Computed values

According to DFT (r2SCAN), RuZnGe4 (I4/mcm) has a unscreened plasma energy of free electrons of 2.86 eV, a least unscreened plasma energy over polarisations of 1.73 eV, a lowest plasmon of 17.89 eV, a sunlight absorbed by an opaque piece of 44 %, a daylight through a 10 nm film of 15 % and a width of hyperbolic range of 0.01 eV.

At the DFT (r2SCAN) level, rhombohedral Cu₅Ge (R32) shows a unscreened plasma energy of free electrons of 6.39 eV, a lowest plasmon of 14.46 eV, a plasmonic quality −ε1/ε2 at 633 nm of 1.1, a sunlight absorbed by an opaque piece of 25 %, a daylight through a 10 nm film of 28 % and a width of hyperbolic range of 0.00 eV.

According to DFT (r2SCAN), orthorhombic Pd₆TiSc₅ (Immm) has a unscreened plasma energy of free electrons of 5.00 eV, a least unscreened plasma energy over polarisations of 4.44 eV, a lowest plasmon of 10.79 eV, a plasmonic quality −ε1/ε2 at 633 nm of 0.86, a sunlight absorbed by an opaque piece of 40 % and a daylight through a 10 nm film of 59 %.

According to r2SCAN+rVV10, rhombohedral Sn₂AuTe (R3̄m) has a unscreened plasma energy of free electrons of 7.67 eV, a least unscreened plasma energy over polarisations of 7.44 eV, a lowest plasmon of 14.24 eV, a plasmonic quality −ε1/ε2 at 633 nm of 0.94, a sunlight absorbed by an opaque piece of 21 % and a daylight through a 10 nm film of 15 %.

At the DFT (r2SCAN) level, tetragonal Al₈Fe₄Lu (I4/mmm) shows a unscreened plasma energy of free electrons of 4.01 eV, a least unscreened plasma energy over polarisations of 3.00 eV, a lowest plasmon of 17.88 eV, a sunlight absorbed by an opaque piece of 43 %, a daylight through a 10 nm film of 29 % and a width of hyperbolic range of 0.00 eV.

At the DFT (r2SCAN) level, monoclinic Al₃Zn₂Ag₇ (P2/m) shows a unscreened plasma energy of free electrons of 6.40 eV, a least unscreened plasma energy over polarisations of 6.17 eV, a lowest plasmon of 9.66 eV, a plasmonic quality −ε1/ε2 at 633 nm of 1.1, a sunlight absorbed by an opaque piece of 22 % and a daylight through a 10 nm film of 23 %.

According to DFT (r2SCAN), tetragonal Zn₃Pd₄Ni (P4/mmm) has a unscreened plasma energy of free electrons of 4.66 eV, a least unscreened plasma energy over polarisations of 4.46 eV, a plasmonic quality −ε1/ε2 at 633 nm of 0.28, a sunlight absorbed by an opaque piece of 37 %, a daylight through a 10 nm film of 25 % and a width of hyperbolic range of 0.00 eV.

According to DFT (r2SCAN), tetragonal Ga₃CuPd₄Ba₂ (P4̄m2) has a unscreened plasma energy of free electrons of 4.28 eV, a least unscreened plasma energy over polarisations of 3.04 eV, a lowest plasmon of 11.00 eV, a plasmonic quality −ε1/ε2 at 633 nm of 0.50, a sunlight absorbed by an opaque piece of 37 % and a daylight through a 10 nm film of 38 %.

According to r2SCAN+rVV10, rhombohedral Y₈Si₃AsTe₃ (R3̄m) has a unscreened plasma energy of free electrons of 2.19 eV, a least unscreened plasma energy over polarisations of 1.86 eV, a lowest plasmon of 15.08 eV, a sunlight absorbed by an opaque piece of 62 %, a daylight through a 10 nm film of 43 % and a width of hyperbolic range of 0.00 eV.

According to DFT (r2SCAN), hexagonal ZnRu₆P₄ (P6̄m2) has a unscreened plasma energy of free electrons of 2.98 eV, a least unscreened plasma energy over polarisations of 2.43 eV, a lowest plasmon of 22.53 eV, a sunlight absorbed by an opaque piece of 45 %, a daylight through a 10 nm film of 20 % and a width of hyperbolic range of 0.00 eV.

According to DFT (r2SCAN), orthorhombic Au₃PtSr₄ (Pmm2) has a unscreened plasma energy of free electrons of 3.84 eV, a least unscreened plasma energy over polarisations of 2.89 eV, a lowest plasmon of 7.31 eV, a sunlight absorbed by an opaque piece of 50 %, a daylight through a 10 nm film of 44 % and a width of hyperbolic range of 0.00 eV.

At the DFT (r2SCAN) level, Ba2Pd2Al (C2/c) shows a unscreened plasma energy of free electrons of 2.43 eV, a least unscreened plasma energy over polarisations of 1.71 eV, a lowest plasmon of 7.08 eV, a plasmonic quality −ε1/ε2 at 633 nm of 0.34, a sunlight absorbed by an opaque piece of 43 % and a daylight through a 10 nm film of 37 %.

According to DFT (r2SCAN), monoclinic ZnHf₃N (C2/m) has a unscreened plasma energy of free electrons of 2.06 eV, a least unscreened plasma energy over polarisations of 1.68 eV, a lowest plasmon of 16.26 eV, a sunlight absorbed by an opaque piece of 47 %, a daylight through a 10 nm film of 22 % and a width of hyperbolic range of 0.00 eV.

According to DFT (r2SCAN), hexagonal Ga₉Ni₂Sr (P6/mmm) has a unscreened plasma energy of free electrons of 4.44 eV, a least unscreened plasma energy over polarisations of 4.33 eV, a lowest plasmon of 13.99 eV, a plasmonic quality −ε1/ε2 at 633 nm of 0.45, a sunlight absorbed by an opaque piece of 32 % and a daylight through a 10 nm film of 13 %.

At the DFT (r2SCAN) level, tetragonal HfY₂As₃ (I4/mmm) shows a unscreened plasma energy of free electrons of 4.30 eV, a lowest plasmon of 17.39 eV, a sunlight absorbed by an opaque piece of 59 %, a daylight through a 10 nm film of 43 %, a width of hyperbolic range of 0.00 eV and a mean interband ε2 from 800 to 2500 nm of 4.8.

At the DFT (r2SCAN) level, orthorhombic Ga₃Au₂Sc₃ (Cmcm) shows a unscreened plasma energy of free electrons of 3.16 eV, a least unscreened plasma energy over polarisations of 2.54 eV, a lowest plasmon of 13.77 eV, a plasmonic quality −ε1/ε2 at 633 nm of 0.06, a sunlight absorbed by an opaque piece of 44 % and a daylight through a 10 nm film of 31 %.

According to DFT (r2SCAN), Hf2AlSi (Amm2) has a unscreened plasma energy of free electrons of 4.24 eV, a least unscreened plasma energy over polarisations of 3.68 eV, a lowest plasmon of 17.81 eV, a sunlight absorbed by an opaque piece of 49 %, a daylight through a 10 nm film of 26 % and a width of hyperbolic range of 0.00 eV.

According to DFT (r2SCAN), orthorhombic CuPtCa (Imma) has a unscreened plasma energy of free electrons of 4.04 eV, a least unscreened plasma energy over polarisations of 3.77 eV, a lowest plasmon of 9.53 eV, a plasmonic quality −ε1/ε2 at 633 nm of 0.37, a sunlight absorbed by an opaque piece of 39 % and a daylight through a 10 nm film of 29 %.

At the DFT (r2SCAN) level, Y4PTeS2 (P2/m) shows a unscreened plasma energy of free electrons of 3.67 eV, a least unscreened plasma energy over polarisations of 2.77 eV, a lowest plasmon of 2.13 eV, a width of clear window above plasmon of 0.00 eV, a plasmonic quality −ε1/ε2 at 633 nm of 0.24 and a sunlight absorbed by an opaque piece of 52 %.

According to DFT (r2SCAN), tetragonal Al₄In₃AgSr₂ (P4̄m2) has a unscreened plasma energy of free electrons of 4.20 eV, a least unscreened plasma energy over polarisations of 1.76 eV, a lowest plasmon of 11.87 eV, a sunlight absorbed by an opaque piece of 41 %, a daylight through a 10 nm film of 17 % and a width of hyperbolic range of 0.32 eV.

According to DFT (r2SCAN), B6C (R-3m) has a unscreened plasma energy of free electrons of 1.50 eV, a least unscreened plasma energy over polarisations of 1.32 eV, a sunlight absorbed by an opaque piece of 67 %, a daylight through a 10 nm film of 39 %, a width of hyperbolic range of 0.00 eV and a mean interband ε2 from 800 to 2500 nm of 2.7.

At the r2SCAN+rVV10 level, CsTl2TeSe (P21/m) shows a unscreened plasma energy of free electrons of 2.30 eV, a least unscreened plasma energy over polarisations of 0.34 eV, a lowest plasmon of 8.18 eV, an interband onset of 0.99 eV, a sunlight absorbed by an opaque piece of 70 % and a daylight through a 10 nm film of 58 %.

According to DFT (r2SCAN), hexagonal Re₂N (P6₃/mmc) has a unscreened plasma energy of free electrons of 5.42 eV, a least unscreened plasma energy over polarisations of 4.82 eV, a lowest plasmon of 14.89 eV, a sunlight absorbed by an opaque piece of 45 %, a daylight through a 10 nm film of 18 % and a width of hyperbolic range of 0.00 eV.

At the DFT (r2SCAN) level, trigonal RhSr₂C₂ (P3̄m1) shows a unscreened plasma energy of free electrons of 2.88 eV, a least unscreened plasma energy over polarisations of 1.84 eV, a lowest plasmon of 3.19 eV, an interband onset of 0.69 eV, a width of clear window above plasmon of 0.00 eV and a sunlight absorbed by an opaque piece of 63 %.

At the DFT (r2SCAN) level, Zr2CBi (R-3m) shows a unscreened plasma energy of free electrons of 5.46 eV, a least unscreened plasma energy over polarisations of 3.00 eV, a lowest plasmon of 16.99 eV, a sunlight absorbed by an opaque piece of 41 %, a daylight through a 10 nm film of 25 % and a width of hyperbolic range of 0.00 eV.

According to DFT (r2SCAN), monoclinic Nb₂ScMgN₄ (P2/m) has a unscreened plasma energy of free electrons of 5.42 eV, a least unscreened plasma energy over polarisations of 3.54 eV, a lowest plasmon of 2.28 eV, a width of clear window above plasmon of 0.00 eV, a sunlight absorbed by an opaque piece of 43 % and a daylight through a 10 nm film of 68 %.

At the DFT (r2SCAN) level, trigonal Zr₃ScC₂Te₂ (P3m1) shows a unscreened plasma energy of free electrons of 2.95 eV, a least unscreened plasma energy over polarisations of 1.87 eV, a lowest plasmon of 18.36 eV, a sunlight absorbed by an opaque piece of 52 %, a daylight through a 10 nm film of 41 % and a width of hyperbolic range of 0.00 eV.

At the DFT (r2SCAN) level, tetragonal MgSc (P4/nmm) shows a unscreened plasma energy of free electrons of 3.85 eV, a least unscreened plasma energy over polarisations of 2.39 eV, a lowest plasmon of 12.05 eV, a plasmonic quality −ε1/ε2 at 633 nm of 0.28, a sunlight absorbed by an opaque piece of 37 % and a daylight through a 10 nm film of 24 %.

According to DFT (r2SCAN), ThNiIn (P-62m) has a unscreened plasma energy of free electrons of 2.84 eV, a least unscreened plasma energy over polarisations of 2.40 eV, a lowest plasmon of 13.65 eV, a plasmonic quality −ε1/ε2 at 633 nm of 0.00, a sunlight absorbed by an opaque piece of 41 % and a daylight through a 10 nm film of 18 %.

At the DFT (r2SCAN) level, tetragonal Ru₄Sc₅Y (P4/mmm) shows a unscreened plasma energy of free electrons of 4.55 eV, a least unscreened plasma energy over polarisations of 4.20 eV, a lowest plasmon of 11.51 eV, a sunlight absorbed by an opaque piece of 43 %, a daylight through a 10 nm film of 32 % and a width of hyperbolic range of 0.00 eV.

According to DFT (r2SCAN), monoclinic Ga₂Ag₇Ba₂ (C2/m) has a unscreened plasma energy of free electrons of 3.68 eV, a least unscreened plasma energy over polarisations of 3.12 eV, a lowest plasmon of 8.99 eV, a plasmonic quality −ε1/ε2 at 633 nm of 0.76, a sunlight absorbed by an opaque piece of 32 % and a daylight through a 10 nm film of 33 %.

According to DFT (r2SCAN), tetragonal Zn₄Zr₃Sc (P4/mmm) has a unscreened plasma energy of free electrons of 2.61 eV, a least unscreened plasma energy over polarisations of 2.29 eV, a lowest plasmon of 14.80 eV, a sunlight absorbed by an opaque piece of 46 %, a daylight through a 10 nm film of 19 % and a width of hyperbolic range of 0.00 eV.